Calculated properties

At the DFT (r2SCAN) level, tetragonal LaRuGe (#129) shows an ε1 at 633 nm of 5.7 and a dielectric loss factor ε″ at 633 nm wavelength of 20.